First-principles data

Compound & Symmetry & Case & Theory & Remark & Result & measured \\
\hline
Cr2 Gd1 O6 Sb1 & Pc & - & DFT-r2SCAN & - & B0 172 GPa & - \\
B2 Nb1 & I41/amd & - & DFT (LDA) & - & elastic shear modulus 225 GPa; E 547 GPa & B2 Nb1 (P6/mmm): Young's modulus 630 GPa \\
C2 Mo1 Ti1 & I41/amd & - & PBEsol with the coupling to phonons & - & Sommerfeld coefficient 9.63 mJ/(mol K²) & - \\
As2 Hg2 P1 Sb1(1 1 1) surface & P21 & - & DFT-r2SCAN & may be polar & specific surface energy 0.3 J m⁻² & - \\
PtGa2V2Te7 & P63/mmc & - & r²SCAN+D4 & - & density ρ 6.67 g/cm³; E_hull (compound itself excluded from the hull) 33 meV atom⁻¹ & - \\
Cs2InSbCl6 & Fm-3m & - & rev-vdW-DF2 & with spin-orbit coupling & E_hull (compound itself excluded from the hull) 83 meV atom⁻¹ & - \\
Al1 As1 O6 Pb1 & P312 & - & r²SCAN+rVV10 & - & calculated smallest direct gap 1.01 eV & - \\
As2 Cu1 Rb5 & P63/mmc & - & HSE06 with spin-orbit coupling & - & calculated VBM–CBM gap 0.7 eV & - \\
I2 Mg1 O6 & Pa-3 & - & DFT-r2SCAN & - & ΔHf -0.9 eV atom⁻¹ & - \\
Cu7 Li2 Nb1 Te12 V2 & Cmm2 & - & DFT-r2SCAN & - & density ρ 5.58 g/cm³; E_hull (compound itself excluded from the hull) 63 meV atom⁻¹; cohesion energy 3.44 eV atom⁻¹ & - \\
As4 Ba1 Ga1 K1 Mn3 & P2 & - & DFT-r2SCAN & the magnetic order is undecided & magnetic moment 0.5 Bohr magnetons per atom & - \\
Ta3Zn2InC & Fd-3m & - & DFT-r2SCAN & - & ΔHf -0.3 eV atom⁻¹ & - \\
ZnBeSiO4 & R3 & - & derived from first-order quasi-harmonic phonons in HSE06 (with r²SCAN's k-mesh correction) & - & thermoelastic relaxation strength at 300 K (HSE06) 1.20 parts per thousand & - \\
C1 N1 Th1 & C2/m & - & DFT-r2SCAN & - & density ρ 8.42 g/cm³; E_hull (compound itself excluded from the hull) 30 meV atom⁻¹; cohesion energy 7.26 eV atom⁻¹ & - \\
Li7 Nb7 O24 W1 & R3 & - & r²SCANh & - & ΔHf -2.7 eV atom⁻¹ & - \\
Cu2 Hg1 Si1 Te4 & I-4 & temperature: 600, bands: hse06, carriers: electrons, doping: 19 & perturbation theory (r²SCAN) & - & electronic contribution to the dielectric constant as entered in AMSET 13.2 & - \\